Within r2SCAN with spin-orbit coupling, tetragonal CdZnSi₂P₄ (I-4) is found to have an overall single-axis fraction of the VBM spin texture (r2SCAN) of 50 %, a spin splitting at the bottom of the conduction band with the r2SCAN meta-GGA of 0.000 meV, a linear spin-splitting coefficient at the conduction band minimum (r2SCAN) of 0.05 eV Å, a r2SCAN Rashba fraction of the CBM spin texture of 0.00 %, a fraction of the CBM spin texture along a single axis (r2SCAN) of 50 % and a r2SCAN overall share of conduction-band-edge spins along a single axis of 50 %. Within r2SCAN with spin-orbit coupling, tetragonal HgBeTe₂ (I-42d) is found to have an overall single-axis fraction of the VBM spin texture (r2SCAN) of 50 %, a spin splitting at the bottom of the conduction band with the r2SCAN meta-GGA of 5 meV and a valence-band-edge valley splitting calculated with r²SCAN of 0.000 meV. tetragonal Ag₂InAlSe₄ (I-4) was studied in r2SCAN with spin-orbit coupling, where its overall single-axis fraction of the VBM spin texture (r2SCAN) equals 50 %, its spin splitting at the bottom of the conduction band with the r2SCAN meta-GGA equals 0.000 meV, its linear spin-splitting coefficient at the conduction band minimum (r2SCAN) equals 0.05 eV Å, its r2SCAN Rashba fraction of the CBM spin texture equals 0.00 % and its valence-band-edge valley splitting calculated with r²SCAN equals 0.000 meV.